DFT results

Within RPBE, Be diffusion along the Σ11 (113)[1-10] symmetric tilt grain boundary in fcc Rh (remark: the same calculation in r2SCAN missed its lab check) is found to have a migration barrier of the pair of substitutional Be and a vacancy on Rh sites (along [1-10]) of 1.01 eV, a migration barrier of the pair of substitutional Be and a vacancy on Rh sites (along [33-2]) of 1.22 eV, a migration barrier of the Be interstitial or interstitialcy (along [1-10]) of 2.26 eV and a migration barrier of the Be interstitial or interstitialcy (along [33-2]) of 2.60 eV.